Simulation summary

Crystal & Space group & System & Method & Calculated E$_{gap}$ [eV] \\
\hline
MgZnSiP$_{3}$ & Cc, No. 9 & - & r²SCAN & 0.00 \\
Rb$_{4}$Au$_{3}$H & Im$\bar{3}$m, No. 229 & - & r²SCAN+rVV10 & 0.61 \\
LuZnPO & P4/nmm, No. 129 & - & r²SCAN & 1.68 \\
scheelite-type NaLaMo2O8 & I-4 & - & r²SCAN & 3.94 \\
Cs$_{2}$Pb$_{2}$O$_{3}$ & I2$_{1}$3, No. 199 & - & r²SCAN & 2.09 \\
ZnBe$_{2}$Br$_{6}$ & Pmm2, No. 25 & - & r²SCAN+rVV10 & 4.06 \\
Hg$_{3}$SnF$_{6}$ & R$\bar{3}$, No. 148 & - & HSE & 2.99 \\
Sn$_{2}$TeSe$_{3}$ & P$\bar{3}$m1, No. 164 & start: r²SCAN & GW (G₀W₀@r²SCAN) & 0.77 \\
Ga4SeS3 & P3m1 & - & HSE & 2.24 \\
L21 Cu$_{2}$HfAl & - & - & r²SCAN & 0.00 \\
NH4Br & P-43m & - & r²SCAN+D4 & 4.81 \\
RbTaB$_{6}$O$_{12}$ & R3, No. 146 & - & HSE & 6.35 \\
RbBF4 & I41/amd & - & DD-r²SCANH with spin-orbit coupling & 14.65 \\
Cd$_{2}$WO$_{4}$F$_{2}$ & Fmm2, No. 42 & - & r²SCAN+rVV10 & 1.74 \\
NaLuSi & F$\bar{4}$3m, No. 216 & - & GW (G₀W₀@r²SCAN) & 1.19 \\
HfRuGe & P$\bar{6}$2m, No. 189 & - & r²SCAN & 0.00 \\
BaAlSiH & P3m1, No. 156 & - & G0W0 with spin-orbit coupling & 1.32 \\
Na$_{2}$LiTeF & P4/mmm, No. 123 & - & HSE06+D3 & 3.71 \\
MgAlSi & Pnma & - & GGA-PBE & 0.00 \\
Ti$_{2}$Cu$_{2}$Ga & P4/mbm, No. 127 & - & r²SCAN & 0.00 \\
In$_{3}$ICl$_{2}$ & Cmcm, No. 63 & - & r²SCAN+rVV10 & 1.37 \\
Na$_{4}$CuAuSb$_{2}$ & Pnnm, No. 58 & - & HSE & 0.91 \\
Sn$_{3}$IrBO$_{3}$ & R3, No. 146 & - & HSE & 1.87 \\
Zn$_{2}$Al$_{3}$Sb$_{3}$Se$_{2}$ & C2, No. 5 & - & HSE & 1.95 \\
LiClO$_{4}$ & Pnma, No. 62 & - & HSE & 8.42 \\
LuPaO$_{4}$ & P4/mmm, No. 123 & - & HSE & 3.95 \\
LaBiNb$_{2}$O$_{8}$ & C2, No. 5 & - & HSE & 4.73 \\
K2PtTe2 & Immm & - & HSE & 1.52 \\
CuTiS2 & R3m & - & r²SCAN & 0.00 \\
Lu$_{2}$RhPd & Fm$\bar{3}$m, No. 225 & - & r²SCAN & 0.00 \\
LiNbI2Cl6 & P2/m & - & HSE & 1.62 \\
NaAsTe$_{2}$ & P2$_{1}$, No. 4 & - & HSE06 with spin-orbit coupling & 1.26 \\